Calculated properties

α-cristobalite SiO2(101) with 4.9 single silanols per nm², etch step (*O)3SiH + HCl(g) → (*O)3SiCl + H2(g) (HCl replacing H), 1.63 nm² cell by HSE06-D3(BJ)//r2SCAN+rVV10 with a CCSD(T) cluster correction (remark: r2SCAN+rVV10 missed its lab check on barriers) -> activation energy Ea with respect to the adsorbed reactant state 2.04 eV, ΔE‡ measured from the separated reactants 1.56 eV, transition-state energy relative to the adsorbed products 2.54 eV